DFT results

ωB97M-V/SMD//B3LYP-D4 gives acidic Si–O hydrolysis (cluster: SiF₃-OSi(OH)₃, model for: SiO₂, etchant: aq. H₃O⁺) (with 6 extra explicit water molecules and 1 M etchant, via an associative route) (remark: this method missed its lab check; probably too high, as the hydronium must stay beside the bond) a Gibbs free energy of the reactant complex relative to the separated reactants at 25 °C of 19.8 kJ/mol, a G(first intermediate, adduct) − G(separated reactants) at 25 °C of 19.4 kJ/mol, a Gibbs free energy of the second transition state (H transfer) relative to the separated reactants at 25 °C of 45.1 kJ/mol, a G(INT2, adduct) − G(separated reactants) at 25 °C of 40.7 kJ/mol, a relative Gibbs energy of TS3 (Si-O scission, 25 °C, separated reactants = 0) of 43.2 kJ/mol and a G_rel of the product complex (25 °C, reference: infinitely separated reactants) of 35.0 kJ/mol. r2SCAN-D4/SMD//B3LYP-D4 gives the cleavage of the W–O bond by H₃PO₄ in water for the WO₂(OH)-OWO₂OH cluster model of WO₃ (2 additional explicit water molecules, 1 M etchant, pathway in which the metal first binds the incoming group) (remark: this method missed its lab check; includes the metal's uptake of water; the metal may hold too few waters; forms with a further bridge, which can be much lower, were left out) a Gibbs free energy of the reactant complex relative to the separated reactants at 25 °C of -35.4 kJ/mol, a Gibbs free energy change at 25 °C from the separated reactants to transition state 1 (W-O bond-forming step) of -33.2 kJ/mol, a G_rel of the intermediate after coordination of a new non-water ligand to the metal and before bond cleavage (25 °C, reference: separated reactants) of -41.8 kJ/mol, a Gibbs energy of the W–O cleavage transition state (TS2) at 25 °C measured from the reactants at infinite separation of -9.3 kJ/mol and a G_rel of the product complex (25 °C, reference: infinitely separated reactants) of -23.8 kJ/mol. LC-ωPBE-D3(BJ)/SMD//B3LYP-D4 predicts that the aqueous-phase Si-O bond breaking of the silylated oxide or low-k film cluster model Si(CH₂CH₂CF₃)(CH₃)₂-OSiH₃ by F⁻ (with 3 extra explicit water molecules and 1 M etchant, via an associative route) (remark: this method missed its lab check) has a Gibbs free energy of the reactant complex relative to the separated reactants at 25 °C of 40.9 kJ/mol, a Gibbs free energy change at 25 °C from the separated reactants to transition state 1 (Si-F bond-forming step) of 97.1 kJ/mol, a Gibbs free energy of the intermediate (adduct) relative to the separated reactants at 25 °C of 89.3 kJ/mol, a Gibbs energy of the Si–O cleavage transition state (TS2) at 25 °C measured from the reactants at infinite separation of 94.1 kJ/mol and a G_rel of the product complex (25 °C, reference: infinitely separated reactants) of 66.7 kJ/mol. PBE0-D3(BJ)/SMD//B3LYP-D4 gives the aqueous cleavage of the Sb-O bond of Sb(OH)2-OSb(OH)2 (a cluster model of the native oxide of a III-V compound of Sb) by acid hydrolysis with H3O⁺ (with 3 extra explicit water molecules and 1 M etchant, via an associative route) (remark: this method missed its lab check; probably too high, as the hydronium must stay beside the bond) a Gibbs free energy of the reactant complex relative to the separated reactants at 25 °C of 11.0 kJ/mol. ωB97M-V/C-PCM//B3LYP-D4 gives the splitting of the Hf–N bond of Hf(OH)₃-NH₂ (a molecular model of the oxidised surface of hafnium nitride) on reaction with HCl in water (reactants plus 3 explicit H2O, preformed etchant complex conc. 1 M, incoming group attaches to the metal first) (remark: this method missed its lab check; includes the metal's uptake of water; the metal may hold too few waters) a Gibbs free energy of the reactant complex relative to the separated reactants at 25 °C of -181.8 kJ/mol, a Gibbs free energy change at 25 °C from the separated reactants to transition state 1 (Hf-Cl bond-forming step) of -146.5 kJ/mol, a G_rel of the intermediate after coordination of a new non-water ligand to the metal and before bond cleavage (25 °C, reference: separated reactants) of -186.0 kJ/mol, a free energy of the second transition state (Hf–N bond breaking and hydrogen transfer) with respect to the isolated reactants at 25 °C of -119.9 kJ/mol and a G_rel of the product complex (25 °C, reference: infinitely separated reactants) of -184.3 kJ/mol. ωB97M-V/C-PCM//B3LYP-D4 gives the Si–N scission of a water-solvated silicon nitride cluster (Si(OH)₃-N(SiH₃)₂) by H₃PO₄ in combination with the H₃O⁺ cation (3 additional explicit water molecules, 1 M preassociated etchant, associative pathway) (remark: this method missed its lab check) a Gibbs free energy of the reactant complex relative to the separated reactants at 25 °C of 27.2 kJ/mol, a Gibbs free energy change at 25 °C from the separated reactants to transition state 1 (Si-O bond-forming step) of 53.8 kJ/mol, a Gibbs free energy of the intermediate (adduct) relative to the separated reactants at 25 °C of 30.0 kJ/mol, a Gibbs energy of the Si–N cleavage transition state (TS2) at 25 °C measured from the reactants at infinite separation of 44.9 kJ/mol and a G_rel of the product complex (25 °C, reference: infinitely separated reactants) of -15.3 kJ/mol. LC-ωPBE-D3(BJ)/SMD//B3LYP-D4 gives the aqueous cleavage of the Si-O bond of the silicon oxynitride cluster model Si(NH₂)₂(OH)-OSiH₃ by HF with HCl (3 additional explicit water molecules, 1 M preassociated etchant, associative pathway) (remark: this method missed its lab check) a Gibbs free energy of the reactant complex relative to the separated reactants at 25 °C of -22.9 kJ/mol, a ΔG_TS1 referenced to the separate reactants (Si–F bond making and H transfer, T = 25 °C) of -7.9 kJ/mol, a G(first intermediate, adduct) − G(separated reactants) at 25 °C of -59.2 kJ/mol, a G(INT2, adduct) − G(separated reactants) at 25 °C of -44.0 kJ/mol, a ΔG(TS3, 3 H transfers) vs. separated reactants at 25 °C of -43.3 kJ/mol and a Gibbs energy ΔG at 25 °C of the third intermediate (an adduct) referenced to infinitely separated reactants of -104.4 kJ/mol. ωB97M-V/C-PCM//B3LYP-D4 predicts that the aqueous cleavage of the Si-H bond of Si-H at a corner of a ten-atom cage cut from silicon and capped with H, as on a (111) face (a cluster model of silicon) by F⁻ with NH4⁺ (3 additional explicit water molecules, 1 M preassociated etchant, associative pathway) (remark: this method missed its lab check) has a Gibbs free energy of the reactant complex relative to the separated reactants at 25 °C of 40.9 kJ/mol, a Gibbs free energy of the intermediate (adduct) relative to the separated reactants at 25 °C of 57.5 kJ/mol, a G_rel of the second TS (Si–H bond rupture with H transfer, 25 °C, zero at the isolated reactants) of 137.6 kJ/mol and a G_rel of the product complex (25 °C, reference: infinitely separated reactants) of -6.9 kJ/mol. r2SCAN-D4/SMD//B3LYP-D4 gives the Ge-Si oxidation reaction of GeH₂F-SiH₃ (a molecular model of SiGe) with aqueous peroxyacetic acid (reactants plus 3 explicit H2O, etchant conc. 1 M, multistep oxidative route) (remark: this method missed its lab check) a Gibbs free energy of the reactant complex relative to the separated reactants at 25 °C of 23.3 kJ/mol, a Gibbs free energy change at 25 °C from the separated reactants to transition state 1 (Si-O bond-forming step) of 77.4 kJ/mol, a Gibbs energy of the uncleaved intermediate referenced to infinitely separated reactants at 25 °C of 58.5 kJ/mol, a Gibbs energy of the second transition state relative to the separated reactants (Ge-O forms, Ge-Si breaks, O-O breaks and H transfer, 25 °C) of 49.3 kJ/mol and a G_rel of the product complex (25 °C, reference: infinitely separated reactants) of -416.2 kJ/mol. PBE0-D3(BJ)/SMD//B3LYP-D4 gives the aqueous cleavage of the Si-Ge bond of Si(GeH3)(OH)2-GeH3 (a cluster model of SiGe) by HF (2 further explicit waters, etchant at 1 mol/L, associative path) (remark: this method missed its lab check) a Gibbs free energy of the reactant complex relative to the separated reactants at 25 °C of 15.3 kJ/mol, a G(TS1) − ΣG(isolated reactants) at 25 °C (Si–F bond formation and 2 H transfers) of 60.6 kJ/mol, a G(first intermediate, adduct) − G(separated reactants) at 25 °C of 53.6 kJ/mol, a Gibbs energy of the Si–Ge cleavage transition state (TS2) at 25 °C measured from the reactants at infinite separation of 68.0 kJ/mol, a ΔG(separated reactants → Int2) at 25 °C, with the bond cleaved and a new substituent on the central atom of 57.9 kJ/mol and a G_rel of the product complex (25 °C, reference: infinitely separated reactants) of -79.8 kJ/mol. PBE0-D3(BJ)/SMD//B3LYP-D4 predicts that the aqueous cleavage of the Si-N bond of Si(OH)3-NHSiF3 (a cluster model of silicon nitride) by OH⁻ (3 further explicit waters, etchant at 1 mol/L, associative path) (remark: this method missed its lab check) has a Gibbs free energy of the reactant complex relative to the separated reactants at 25 °C of -25.4 kJ/mol, a ΔG_TS1 referenced to the separate reactants (Si–O bond making and H transfer, T = 25 °C) of 40.9 kJ/mol, a Gibbs free energy of the intermediate (adduct) relative to the separated reactants at 25 °C of 9.6 kJ/mol and a G_rel of the product complex (25 °C, reference: infinitely separated reactants) of -33.9 kJ/mol. ωB97M-V/SMD//B3LYP-D4 predicts that the aqueous cleavage of the In-O bond of InF2(H2O)-OIn(OH)2(H2O) (a cluster model of In2O3) by water (3 further explicit waters, in pure water, hydrolysis) (remark: this method missed its lab check; includes the metal's uptake of water; the metal may hold too few waters; forms with a further bridge, which can be much lower, were left out) has a Gibbs free energy of the reactant complex relative to the separated reactants at 25 °C of -75.3 kJ/mol, a ΔG‡ (In–O cleavage, 25 °C, vs. separated reactants) of -30.1 kJ/mol and a G_rel of the product complex (25 °C, reference: infinitely separated reactants) of -45.4 kJ/mol.